DFT results

crystal  space group  system  theory  remark  result
hydroxylated monoclinic HfO2(001), with 7.6 bridging OH per nm²  -  surface O atom (bonded to H and 2 Hf; donating an H bond to Br; 0.2 Å below the adsorbate-free surface's top heavy atom) beside reacted HBr (split into Br (on Hf) and H (on O)), coverage 0.95 per nm²  r²SCAN on r²SCAN+rVV10 geometries  other products may be lower  Bader effective charge of oxygen in the ground state -1.39 e; q_Bader(O) with the core hole (hole charge included) -0.86 e
amorphous Al2O3 surface at a coverage of 7.2 OH per nm²  -  O atom (bonded to P, and to Al of the surface) of intact adsorbed BuPO3H2, coverage 0.45 per nm²  r²SCAN on r²SCAN+rVV10 geometries  one small patch, and a learned potential made the glass; the surface is metastable, as it has a lower form  Bader effective charge of oxygen in the ground state -1.56 e; q_Bader(O) with the core hole (hole charge included) -0.88 e; Bader electrons gained by the adsorbate upon core-hole creation (overestimates the charge transfer) 0.14
hexagonal La2O3  -  nearest-neighbor V_La–Zr_La pair, charge -2  r²SCAN  -  mean Bader charge per atom for 2 O atoms lying 4.7 Å from the defect center -1.42 e; Bader partial charge q on one lanthanum atom lying 5.0 Å from the defect center 2.10 e; Bader partial charge q on one lanthanum atom lying 5.9 Å from the defect center 2.07 e; Bader partial charge q on one lanthanum atom lying 7.0 Å from the defect center 2.07 e
hydrogen-passivated Ge(100)-2×1 surface with a single H on every dimer atom  -  O atom (in Cl2MoO2; bonded to Mo) of reacted MoO2Cl2 (inserted into a surface Ge-Ge bond), coverage 0.78 per nm²  r²SCAN on r²SCAN+rVV10 geometries  other products may be lower  Bader effective charge of oxygen in the ground state -0.74 e
hydroxylated anatase TiO2 (001) facet with 4.7 singly coordinated OH groups per nm²  -  surface O atom (bonded to H and 2 Ti; 1.0 Å below the adsorbate-free surface's top heavy atom) beside the adsorbed product of the step O-TiBr3* + H2O → O-TiBr2(OH)* + HBr (earlier: TiBr4 binds at O-H and loses Br as HBr), coverage 0.78 per nm²  r²SCAN on r²SCAN+rVV10 geometries  the real surface's full reconstruction is left out; the product may have lower forms  Bader effective charge of oxygen in the ground state -1.28 e; q_Bader(O) with the core hole (hole charge included) -0.82 e
ZrSiO4  I41/amd  F on O's site next to a vacancy of O, charge +1  r²SCAN  -  Bader partial charge q on one oxygen atom lying 5.0 Å from the defect center -1.46 e
β-Ga2O3  C2/m  Ti on Ga's site next to interstitial O, charge -1, on the Ga site with 6 O at 1.94 to 2.07 Å  r²SCAN  -  Bader partial charge q on one oxygen atom lying 1.0 Å from the defect center -1.19 e; mean Bader charge per atom for 2 O atoms lying 1.9 Å from the defect center -1.24 e; Bader partial charge q on one oxygen atom lying 2.3 Å from the defect center -1.30 e; mean Bader charge per atom for 2 Ga atoms lying 2.3 Å from the defect center 1.95 e; Bader partial charge q on one oxygen atom lying 2.5 Å from the defect center -1.28 e; Bader partial charge q on one oxygen atom lying 2.8 Å from the defect center -1.31 e
HfSiO4  I41/amd  Cu on Hf's site, charge -3  r²SCAN  -  mean Bader charge per atom for 4 O atoms lying 2.2 Å from the defect center -1.48 e; mean Bader charge per atom for 4 O atoms lying 2.5 Å from the defect center -1.49 e; mean Bader charge per atom for 2 Si atoms lying 3.0 Å from the defect center 3.22 e; mean Bader charge per atom for 4 Hf atoms lying 3.5 Å from the defect center 2.73 e; Bader partial charge q on one silicon atom lying 3.6 Å from the defect center 3.20 e